Simulation summary

HSE06 hybrid DFT run on c-elemental silicon, Mn_Si center, charge +1, spin 1, about Td symmetry, nucleus: Mn with 4 Si at 2.48 to 2.49 Å, part of the defect and with the most spin (remark: transition-metal guests' couplings missed their lab check; may be spin-contaminated; the orbital term is left out, and may be large) finished: manganese-55 hyperfine tensor eigenvalue closest to zero = -44.3 MHz, intermediate-magnitude principal value of the ⁵⁵Mn hyperfine tensor = -44.3 MHz, largest-magnitude principal value of the ⁵⁵Mn hyperfine tensor = -44.3 MHz, core-polarization (CP) term of the ⁵⁵Mn isotropic HFCC = -504 MHz